First-principles data

Within r²SCAN+rVV10, a free-standing (101) slab of polar orthorhombic (Pca21) HfO2 with 8 cation layers (clean slab at -1.5% equibiaxial strain, polar axis along [001], surfaces named for the initial (as-cut) polarization direction) (remark: not checked against measurements; the film left that phase as it relaxed, and what it became depends on the search) is found to have an effective coordination number (ECoN) of cation layer 1 from the positive polar face of 4.8, an effective coordination number (ECoN) of cation layer 2 from the positive polar face of 6.1, an effective coordination number (ECoN) of cation layer 3 from the positive polar face of 6.2, an effective coordination number (ECoN) of cation layer 4 from the positive polar face of 6.0, an effective coordination number (ECoN) of cation layer 5 from the positive polar face of 6.0 and an effective coordination number (ECoN) of cation layer 6 from the positive polar face of 6.2.
Within r²SCAN+rVV10, a free-standing (111) slab of polar orthorhombic (Pca21) ZrO2 with 5 cation layers (polar c axis, 1 O replaced by N on the positive surface and as many H⁺ adsorbed on the negative surface per 46 Å² cell) (remark: not checked against measurements) is found to have an effective coordination number (ECoN) of cation layer 1 from the positive polar face of 5.5, an effective coordination number (ECoN) of cation layer 2 from the positive polar face of 6.7, an effective coordination number (ECoN) of cation layer 3 from the positive polar face of 6.7, an effective coordination number (ECoN) of cation layer 4 from the positive polar face of 6.7 and an effective coordination number (ECoN) of cation layer 5 from the positive polar face of 5.8.
a free-standing (100) slab of tetragonal (P42/nmc) Hf0.5Zr0.5O2 with 8 cation layers (indices defined for lattice constants 3.6, 3.6, 5.2 Å, hafnium and zirconium occupying alternate planes, nothing adsorbed) was studied in r²SCAN+rVV10 (remark: not checked against measurements; the film left that phase as it relaxed, and what it became depends on the search), where its effective CN in cation plane 1, numbered from the surface inward and averaged over both faces equals 5.6, its effective CN in cation plane 2, numbered from the surface inward and averaged over both faces equals 6.5, its effective CN in cation plane 3, numbered from the surface inward and averaged over both faces equals 6.3 and its effective CN in cation plane 4, numbered from the surface inward and averaged over both faces equals 6.4.